Calculated properties

Within r2SCAN+rVV10, the etch step F2(g) → F (on 1 O) + F (on 1 W) (F2 breaking its F-F bond) on uncovered monoclinic WO₃ (001) (1.08 nm² slab cell) is found to have a F-F distance at the transition state, a bond that the reaction breaks of 1.60 angstrom and a lower limit of the imaginary vibrational frequency at the transition state of 119 cm⁻¹.